First-principles data

Formula & Space group & System & Method & EA [eV] \\
\hline
SrCaTe2 & R-3m & (21-34) surface, ending in SrCaTe2 over SrCaTe2, from the bulk band edges & r2SCAN+rVV10 & 2.73 \\
GeO5Y2 & C2/c, no. 15 & (001) surface plane, outermost layer Y, subsurface O, from the bulk band edges & r²SCAN & 1.28 \\
Cu2HgSeSiTe3 & Cm, no. 8 & (11-1) surface plane, outermost layer half a plane of Hg, subsurface Te, from the bulk band edges & r2SCAN+rVV10 & 4.30 \\
CaO3Zr & R-3, no. 148 & (0001) surface plane, outermost layer Ca, subsurface 3 O, from the bulk band edges & HSE & -1.37 \\
C12H16CuN4O4 & P21/c & (010) surface, ending in half a plane of H over H, H, H, O, CO, C, C2H3, C, N, CuC2H2N2, N, C, C2H3, C, CO, O, H, H, H, 2 H and H, from the bulk band edges & HSE & 2.09 \\
NiSb2O4 & P42/mbc & (100) surface, ending in SbO2 (out of Sb2O2) over Sb (out of Sb2O2) and O, from the bulk band edges & r2SCAN+U & 4.37 \\
O13P4Y2 & C222_1, no. 20 & (100) surface plane, outermost layer half a plane of O, subsurface 2 O, from the bulk band edges & r²SCAN & 2.38 \\
ordered CdTe0.5Se0.5 & P3m1, no. 156 & (10-10) surface plane, outermost layer CdSe, subsurface CdTe, from the bulk band edges & r2SCAN+rVV10 & 4.88 \\